Ni2 W1 (Immm), ε_biax = +2% in the (001) plane
functional: DFT-r2SCAN
electronic density of states near the Fermi level (within about 0.2 eV): 0.581 states/eV per atom
⟨vF⟩: 4.401 10⁵ m/s
strain energy Es: 15.39 meV atom⁻¹
mean in-plane stress (negative in compression): 9.877 GPa

HfTiSe4 (P2/m), at 2 GPa
functional: HSE06+D3(BJ)
electronic density of states near the Fermi level (within about 0.2 eV): 0.067 states/eV per atom

Ge3 Ti2 Zn1 (Amm2), ε_biax = -1% in the (100) plane
functional: HSE12s
electronic density of states near the Fermi level (within about 0.2 eV): 0.361 states/eV per atom
strain energy Es: 2.234 meV atom⁻¹
mean in-plane stress (negative in compression): -2.352 GPa

Pt1 Rh1 Ta1 (Imm2)
functional: LDA (VWN)
electronic density of states near the Fermi level (within about 0.2 eV): 0.665 states/eV per atom
⟨vF⟩: 4.543 10⁵ m/s

HfTa2MoO6 (R3)
functional: r2SCAN+D3(BJ)
electronic density of states near the Fermi level (within about 0.2 eV): 0.120 states/eV per atom
degree of spin polarisation around EF: 42.08 %
maximum site-projected spin moment: 0.702 μB

Cu2 Si1 (Fm-3m)
functional: WC
electronic density of states near the Fermi level (within about 0.2 eV): 0.369 states/eV per atom
⟨vF⟩: 10.61 10⁵ m/s
single-crystal elastic constant C12: 111.8 GPa

TiCuAl4 (P4/mmm)
functional: DFT (LDA)
electronic density of states near the Fermi level (within about 0.2 eV): 0.592 states/eV per atom

Ba1 Ga2 Mg4 Sn1 (P4/mmm)
functional: DFT-r2SCAN
electronic density of states near the Fermi level (within about 0.2 eV): 0.323 states/eV per atom

Lu1 Mg1 Ni2 P2 (P-3m1)
functional: WC
electronic density of states near the Fermi level (within about 0.2 eV): 0.406 states/eV per atom

C1 N1 Ti1 W1 (R3m), pressure: 7.5 GPa
functional: WC
electronic density of states near the Fermi level (within about 0.2 eV): 0.332 states/eV per atom
⟨vF⟩: 6.307 10⁵ m/s

Cr7 Ge1 (Pm-3), ε_biax = -0.5% in the (001) plane
functional: DFT-PBEsol
electronic density of states near the Fermi level (within about 0.2 eV): 0.902 states/eV per atom
strain energy Es: 0.994 meV atom⁻¹
mean in-plane stress (negative in compression): -2.813 GPa

Cr1 Mo3 V4 (Fmmm)
functional: OFR2
electronic density of states near the Fermi level (within about 0.2 eV): 0.958 states/eV per atom

Al1 Co1 Ir1 Zr1 (F-43m)
functional: BEEF-vdW
electronic density of states near the Fermi level (within about 0.2 eV): 0.316 states/eV per atom
⟨vF⟩: 4.116 10⁵ m/s
degree of spin polarisation around EF: 95.76 %
maximum site-projected spin moment: 1.038 μB

V1 W4 Zr1 (F-43m), fixed ZrNbW4 cell
functional: DFT (LDA)
electronic density of states near the Fermi level (within about 0.2 eV): 0.695 states/eV per atom

Cu1 La1 Sb1 (P63mc), fixed LaPtSb cell
functional: DFT-PBEsol
electronic density of states near the Fermi level (within about 0.2 eV): 0.863 states/eV per atom
free-carrier plasma energy averaged over all directions: 3.119 eV
free-carrier plasma energy in the ab plane: 3.067 eV
bare c-axis plasma frequency ωp,c: 3.221 eV
directionally averaged resistivity–mean free path product: 15.99 10⁻¹⁶ Ω m²
in-plane ρ0 × λ (⊥ c): 17.98 10⁻¹⁶ Ω m²

Mn7 Pd1 (Fm-3m)
functional: DFT-HSE06
electronic density of states near the Fermi level (within about 0.2 eV): 0.514 states/eV per atom
degree of spin polarisation around EF: -63.92 %
maximum site-projected spin moment: 3.606 μB

Ni1 Sn4 (I4/mmm), under biaxial strain of +2.4% in the (001) plane, other dimensions fixed
functional: optB88-vdW
electronic density of states near the Fermi level (within about 0.2 eV): 0.546 states/eV per atom
strain energy Es: 11.31 meV atom⁻¹
mean in-plane stress (negative in compression): 3.011 GPa

Cu1 Ga4 In1 Y1 (P4/mmm)
functional: DFT-r2SCAN
electronic density of states near the Fermi level (within about 0.2 eV): 0.360 states/eV per atom

Fe1 Mn3 Ni2 (P4/mmm), ε_biax = -3% in the (110) plane
functional: DFT-r2SCAN
electronic density of states near the Fermi level (within about 0.2 eV): 0.498 states/eV per atom
degree of spin polarisation around EF: -52.00 %
maximum site-projected spin moment: 3.669 μB
strain energy Es: 62.74 meV atom⁻¹
mean in-plane stress (negative in compression): -17.38 GPa

Au5 Lu1 (F-43m)
functional: DFT-PBEsol
electronic density of states near the Fermi level (within about 0.2 eV): 0.491 states/eV per atom
shear modulus (VRH average): 38.02 GPa
Young's modulus E in the Hill approximation: 105.1 GPa
single-crystal elastic constant C11: 189.3 GPa
single-crystal elastic constant C12: 128.3 GPa
single-crystal elastic constant C44: 44.01 GPa

Cu1 O4 Sr2 Zn1 (P4/mmm)
functional: DFT-HSE06
electronic density of states near the Fermi level (within about 0.2 eV): 0.068 states/eV per atom

Sr2Ag3 (Immm)
functional: optB86b-vdW
electronic density of states near the Fermi level (within about 0.2 eV): 0.506 states/eV per atom

C2 Ge1 Nb4 Zn1 (P-6m2)
functional: SG4
electronic density of states near the Fermi level (within about 0.2 eV): 0.417 states/eV per atom

In1 Te1 (Fm-3m)
functional: TM
electronic density of states near the Fermi level (within about 0.2 eV): 0.471 states/eV per atom
⟨vF⟩: 9.736 10⁵ m/s

Ag3 Au1 Sn2 (P-3m1)
functional: DFT (LDA)
electronic density of states near the Fermi level (within about 0.2 eV): 0.331 states/eV per atom

In1 Ni3 (P63/mmc), under uniaxial strain of -0.8% in the [1-100] direction
functional: DFT-r2SCAN
electronic density of states near the Fermi level (within about 0.2 eV): 0.849 states/eV per atom
degree of spin polarisation around EF: -60.78 %
maximum site-projected spin moment: 0.330 μB
strain energy Es: 0.432 meV atom⁻¹
uniaxial normal stress (compression negative): -1.350 GPa

Mo1 P1 (Pnma)
functional: DFT (LDA)
electronic density of states near the Fermi level (within about 0.2 eV): 0.514 states/eV per atom

Hf2 Ir3 Sc1 (P4/mmm)
functional: DFT-r2SCAN
electronic density of states near the Fermi level (within about 0.2 eV): 0.575 states/eV per atom
free-carrier plasma energy averaged over all directions: 4.857 eV
free-carrier plasma energy in the ab plane: 3.508 eV
bare c-axis plasma frequency ωp,c: 6.794 eV
directionally averaged resistivity–mean free path product: 12.58 10⁻¹⁶ Ω m²
in-plane ρ0 × λ (⊥ c): 19.90 10⁻¹⁶ Ω m²

Mo2 Pt1 Ti2 (I4/mmm)
functional: DFT-HSE06
electronic density of states near the Fermi level (within about 0.2 eV): 0.344 states/eV per atom

Pd3AuInSn (P3m1)
functional: DFT-r2SCAN
electronic density of states near the Fermi level (within about 0.2 eV): 0.381 states/eV per atom
free-carrier plasma energy averaged over all directions: 6.933 eV
free-carrier plasma energy in the ab plane: 7.257 eV
bare c-axis plasma frequency ωp,c: 6.232 eV
directionally averaged resistivity–mean free path product: 9.523 10⁻¹⁶ Ω m²
in-plane ρ0 × λ (⊥ c): 8.959 10⁻¹⁶ Ω m²

Ba2 F1 N2 (C2/c)
functional: DFT-PBEsol
electronic density of states near the Fermi level (within about 0.2 eV): 0.382 states/eV per atom
shear modulus (VRH average): 20.69 GPa
Young's modulus E in the Hill approximation: 53.62 GPa
Voigt-Reuss-Hill Poisson ratio ν_VRH: 0.296
polycrystalline longitudinal sound velocity: 3.574 km s⁻¹
shear sound speed (polycrystalline): 1.925 km s⁻¹

Hf1 Li2 Zr1 (P4mm), fixed HfZrAg2 cell
functional: WC
electronic density of states near the Fermi level (within about 0.2 eV): 0.758 states/eV per atom
⟨vF⟩: 3.556 10⁵ m/s